DFT results

- nitrided SiO2 film on the polar 4H-SiC surfaces, Si atom (bonded to 2 O at 1.65 to 1.67 Å, 1 N at 1.77 Å and 1 Si at 2.32 Å; 1.5 Å from the defect's centre; 2.4 Å into the amorphous SiO2 from the interface at the Si face (0001) of 4H-SiC) at an O vacancy (charge 0; 3.0 Å into the amorphous SiO2 from the interface at the Si face (0001) of 4H-SiC) in a stack: PBEsol ΔSCF on HSE06 geometries (remark: atoms' shifts narrowly missed their lab check; one small model of the interface; the frozen core made Si's shifts 12% too large in test molecules; includes this model's interface dipole) core-level Si 2p binding-energy shift (relative to the mean line inside the 4H-SiC without the defect) 1.15 eV, initial-state part of the Si 2p shift (relative to the mean line inside the 4H-SiC without the defect) 0.49 eV, final-state (screening) part of the Si 2p shift (relative to the mean line inside the 4H-SiC without the defect) 0.66 eV
- o-Hf0.5Zr0.5O2(100) on a-SiO2, Si atom (bonded to 3 O at 1.62 Å and 1 Si at 2.41 Å; 1.3 Å from the defect's centre; 3.1 Å into the amorphous SiO2 from the interface) at an O vacancy (charge 0; 2.1 Å into the amorphous SiO2 from the interface) in a stack: HSE06 ΔSCF (remark: atoms' shifts narrowly missed their lab check; one small model of the interface; the alloy is an ordered stand-in; the frozen core made Si's shifts 12% too large in test molecules) core-level Si 2p binding-energy shift (relative to the mean line inside the amorphous SiO2 without the defect) -0.46 eV
- 4H-silicon carbide, F_C-F_i complex, 4H polytype, charge 0, on the C site with 4 Si at 1.89 Å, atom: Si with 1 F at 1.74 Å and 3 C at 1.83 to 1.85 Å, 1.7 Å from the defect: PBEsol ΔSCF on r2SCAN geometries (remark: such values missed their lab check; the frozen core may make Si's shifts 10 to 20% too large; less sure, as charge may have moved towards the hole) core-level Si 2p binding-energy shift (relative to the same site in the perfect crystal) 0.39 eV, core-level Si 2p binding-energy shift (relative to the mean over Si's sites in the perfect crystal) 0.37 eV
- Si3N4 on Si(001), Si atom (bonded to 1 H at 1.70 Å and 4 Si at 2.34 to 2.51 Å; bonded to the added H; 9.1 Å into the Si from the interface) at interstitial H (charge -1; 8.1 Å into the Si from the interface) in a stack: HSE06 ΔSCF (remark: atoms' shifts narrowly missed their lab check; one small model of the interface; the frozen core made Si's shifts 12% too large in test molecules) core-level Si 2p binding-energy shift (relative to the mean line inside the Si without the defect) -0.46 eV
- amorphous SiO2 between Mo(110) electrodes with 1.8 more O per nm², Si atom (bonded to 2 O at 1.66 to 1.70 Å and 3 Mo at 2.63 to 2.80 Å; 3.3 Å from the defect's centre; 2.4 Å into the amorphous SiO2 from the electrode's outer plane) at Cl on O's site (2.0 Å into the amorphous SiO2 from the electrode's outer plane) in a stack: r2SCAN ΔSCF (remark: atoms' shifts narrowly missed their lab check; one small model of the interface; the stack has a lower, rebuilt form; includes a wider rearrangement of the stack; atoms move off their sites; the frozen core made Si's shifts 12% too large in test molecules) core-level Si 2p binding-energy shift (relative to the same atom without the defect) -2.30 eV
- Si3N4 on the polar faces of GaN, Si atom (bonded to 4 N at 1.69 to 1.81 Å; 2.9 Å from the defect's centre; 3.2 Å into the amorphous Si3N4 from the interface at the N face (000-1) of GaN) at an N vacancy (charge +1; 5.5 Å into the amorphous Si3N4 from the interface at the Ga face (0001) of GaN) in a stack: HSE06 ΔSCF (remark: atoms' shifts narrowly missed their lab check; one small model of the interface; the frozen core made Si's shifts 12% too large in test molecules) core-level Si 2p binding-energy shift (relative to the mean line inside the amorphous Si3N4 without the defect) 0.92 eV
- SiO2 on the (001) surface of Si0.75Ge0.25 constrained in plane to the silicon lattice, Si atom (bonded to 3 Si at 2.27 to 2.38 Å and 1 Ge at 2.62 Å; 1.1 Å from the defect's centre; 2.5 Å into the Si0.75Ge0.25 from the interface) at a regular Si-Si bond (charge 0; 1.4 Å into the Si0.75Ge0.25 from the interface) in a stack: r2SCAN ΔSCF on HSE06 geometries (remark: atoms' shifts narrowly missed their lab check; one small model of the interface; the alloy is an ordered stand-in; atoms move off their sites; the frozen core made Si's shifts 12% too large in test molecules) core-level Si 2p binding-energy shift (relative to the mean line inside the Si0.75Ge0.25 without the defect) -0.18 eV
- Si(001) with an overlayer of SiO2 (model 2), Si atom (bonded to 1 H at 1.71 Å and 4 Si at 2.33 to 2.51 Å; bonded to the added H; 8.1 Å into the Si from the interface) at interstitial H (charge -1; 9.1 Å into the Si from the interface) in a stack: PBEsol ΔSCF on HSE06 geometries (remark: atoms' shifts narrowly missed their lab check; one small model of the interface; the frozen core made Si's shifts 12% too large in test molecules) core-level Si 2p binding-energy shift (relative to the same atom without the defect) -0.42 eV, initial-state part of the Si 2p shift (relative to the same atom without the defect) -0.43 eV, final-state (screening) part of the Si 2p shift (relative to the same atom without the defect) 0.01 eV
- SiO2 on the (001) surface of Si0.5Ge0.5 constrained in plane to the silicon lattice, Si atom (bonded to 1 H at 1.47 Å and 3 O at 1.61 to 1.64 Å; 3.6 Å into the amorphous SiO2 from the interface) in a stack: r2SCAN ΔSCF on HSE06 geometries (remark: atoms' shifts narrowly missed their lab check; one small model of the interface; the alloy is an ordered stand-in; the frozen core made Si's shifts 12% too large in test molecules; includes this model's interface dipole) core-level Si 2p binding-energy shift (relative to the mean line inside the Si0.5Ge0.5) 3.76 eV
- β-silicon nitride, Al_Si center, charge -1, atom: Si with 4 N at 1.69 to 1.75 Å, 2.9 Å from the defect: PBEsol ΔSCF on r2SCAN geometries (remark: such values missed their lab check; the frozen core may make Si's shifts 10 to 20% too large) core-level Si 2p binding-energy shift (relative to the perfect crystal) -0.71 eV
- quartz (silica) in No. 154, S_O center, charge 0, atom: Si with 3 O at 1.61 to 1.62 Å and 1 S at 2.08 Å, 2.1 Å from the defect: r2SCAN ΔSCF (remark: such values missed their lab check; the frozen core may make Si's shifts 10 to 20% too large) core-level Si 2p binding-energy shift (relative to the perfect crystal) -0.35 eV, initial-state part of the Si 2p shift (relative to the perfect crystal) 0.07 eV, final-state (screening) part of the Si 2p shift (relative to the perfect crystal) -0.42 eV
- bilayer model 2 of a-SiO2 on top of a-InGaZnO4, Si atom (bonded to 3 O at 1.61 to 1.62 Å and 1 N at 1.69 Å; bonded to the added N; 5.2 Å into the amorphous SiO2 from the interface) at an O vacancy with added NH (charge 0; 6.3 Å into the amorphous SiO2 from the interface) in a stack: PBEsol ΔSCF on HSE06 geometries (remark: atoms' shifts narrowly missed their lab check; one small model of the interface; the frozen core made Si's shifts 12% too large in test molecules) core-level Si 2p binding-energy shift (relative to the mean line inside the amorphous SiO2 without the defect) -0.39 eV, initial-state part of the Si 2p shift (relative to the mean line inside the amorphous SiO2 without the defect) -0.30 eV, final-state (screening) part of the Si 2p shift (relative to the mean line inside the amorphous SiO2 without the defect) -0.09 eV